Simulation summary

Task: estimate the r2SCAN+rVV10 result for the reaction Si-H* + Sb(NMe2)3 → Si-Sb(NMe2)2* + HNMe2 (ligand exchange on a hydrogen-ended surface) on H-terminated Si(100)-(2×1) with one H per dimer atom (1.18 nm² cell) (remark: not checked against measurements).
Answer: adsorption energy prior to reaction, negative for binding -0.61 eV, reaction energy with both reactants and products at infinite separation -0.67 eV and energy of the adsorbed products relative to the separated reactants, before desorption -0.56 eV